Calculated properties

r²SCAN gives Hf3Fe8Ir [R3m] an Ir magnetic moment of 0.81 Bohr magnetons.
r2SCAN+rVV10 gives C11H17NO6 [P2_1, monoclinic] a V_zz at the N nucleus of -10.2 ×10²¹ V/m², an asymmetry parameter of the electric field gradient at N of 0.11, an abs(C_Q) for N of 5.03 MHz and a N NQR frequency ν_NQR (highest line) of 3.91 MHz.
r²SCAN gives CaLa2Cu4Si4 [Immm] a plasma energy of 3.16 eV, a r.m.s. Fermi speed of 4.24 ×10⁵ m/s, a ρ_0 × λ of 23.2 ×10⁻¹⁶ Ω m², a plasma frequency along the direction where it is lowest of 2.20 eV, a largest principal value of ω_p of 3.89 eV and a ρ_0λ along the best axis of 17.1 ×10⁻¹⁶ Ω m².
r2SCAN+U predicts that Na2TlNpBr6 [R3, rhombohedral] has a V_zz at the Tl nucleus of 4.46 ×10²¹ V/m² and an asymmetry parameter of the electric field gradient at Tl of 0.00.
r²SCAN gives RbNa5Be8O11 [P-1, triclinic] an occupation n_4p per Rb atom of 5.9, a Rb 4p-band center vs. VBM (occupied states) of -9.25 eV, an occupation n_2p per O atom of 5.1 and an O 2p-band center vs. VBM (occupied states) of -1.91 eV.
r2SCAN+rVV10 shifted to the HSE06 gap gives C10H9CdNO8 [P-1, triclinic] a long-wavelength limit of the optical refractive index n_∞ of 1.72, an ε_∞ of 2.95, an index of refraction at 589 nm of 1.75, an optical anisotropy Δn in the long-wavelength limit of 0.251, a birefringence at 589 nm of 0.284 and a reciprocal dispersive power of 26.
r2SCAN+rVV10 gives BaZnSn2S6 [C2/c, monoclinic] a V_zz at the Ba nucleus of 6.71 ×10²¹ V/m², an asymmetry parameter of the electric field gradient at Ba of 0.03, an abs(C_Q) for Ba of 38.3 MHz, a Ba NQR frequency ν_NQR (highest line) of 19.1 MHz, a V_zz at the Zn nucleus of -7.60 ×10²¹ V/m² and an asymmetry parameter of the electric field gradient at Zn of 0.72.
r²SCAN gives Fe2Co3Pt4 [C2/m, monoclinic] an occupation n_3d per Fe atom of 6.5, a barycentre of the filled part of the Fe 3d band referenced to the Fermi energy of -3.57 eV, an occupation n_3d per Co atom of 7.7, a barycentre of the filled part of the Co 3d band referenced to the Fermi energy of -2.67 eV, an occupation n_5d per Pt atom of 9.0 and a barycentre of the filled part of the Pt 5d band referenced to the Fermi energy of -3.86 eV.